Calculated properties

Formula  Symmetry  Case  Theory  Remark  Result
VSn2  P6_422, No. 181  (0001) slab, film thickness 9.7 Å  DFT (r2SCAN)  -  density of states within about 0.2 eV of the Fermi level 0.484 states/eV per atom; spin polarisation near the Fermi level -46.56 %; largest spin moment on one atom 2.707 μB
VPt5Ni6  Immm  (001) surface, 11.3 Å film  DFT (r2SCAN)  -  density of states within about 0.2 eV of the Fermi level 1.434 states/eV per atom
ScCoGe  P-62m  (10-10) surface, 11.0 Å film  HSE12s  -  density of states within about 0.2 eV of the Fermi level 0.381 states/eV per atom
SrTaIr2Al  I-4m2, No. 119  (100) slab, film thickness 6.3 Å  DFT-PBEsol  -  density of states within about 0.2 eV of the Fermi level 0.644 states/eV per atom
LaPt  Fm-3m, No. 225  (110) slab, film thickness 8.4 Å  r²SCAN+SOC  -  density of states within about 0.2 eV of the Fermi level 0.619 states/eV per atom
Mg2Ru2P  P4/mbm, No. 127  (100) slab, film thickness 12.0 Å  rMGGAC  -  density of states within about 0.2 eV of the Fermi level 0.356 states/eV per atom
TaWMo3  Cm, No. 8  (010) slab, film thickness 8.9 Å  DFT-PBEsol  -  density of states within about 0.2 eV of the Fermi level 0.763 states/eV per atom
MnAlSi  P4/nmm, No. 129  (001) slab, film thickness 5.7 Å  DFT (LDA)  -  density of states within about 0.2 eV of the Fermi level 0.896 states/eV per atom; spin polarisation near the Fermi level -39.08 %; largest spin moment on one atom 1.472 μB
La3Pd2NiSn3  P-62m, No. 189  -  r²SCAN+rVV10  -  density of states within about 0.2 eV of the Fermi level 0.267 states/eV per atom
TaSnS4  P2_1/m, No. 11  2D sheet, layer count 1  MVS  doubtful  density of states within about 0.2 eV of the Fermi level 0.209 states/eV per atom
SnTiNb2S8  Cm, No. 8  2D sheet, 2 ML  optPBE-vdW  -  density of states within about 0.2 eV of the Fermi level 0.415 states/eV per atom
Co2Pd6Ni  Fmmm, No. 69  (100) slab, film thickness 5.7 Å  DFT (r2SCAN)  -  density of states within about 0.2 eV of the Fermi level 0.748 states/eV per atom; spin polarisation near the Fermi level -56.72 %; largest spin moment on one atom 2.338 μB
Co6Ga5Al  Cmmm, No. 65  (010) slab, film thickness 6.0 Å  DFT (r2SCAN)  -  density of states within about 0.2 eV of the Fermi level 0.781 states/eV per atom
NaZr2AsTe2  R-3m  (11-20) surface, 7.9 Å film  DFT (r2SCAN)  -  density of states within about 0.2 eV of the Fermi level 0.427 states/eV per atom
Ti6CSb2  Fm-3m, No. 225  -  HISS  -  density of states within about 0.2 eV of the Fermi level 0.687 states/eV per atom
hcp Ca  P63/mmc  (0001) surface, 12.8 Å film  DFT-PBEsol  doubtful  density of states within about 0.2 eV of the Fermi level 1.464 states/eV per atom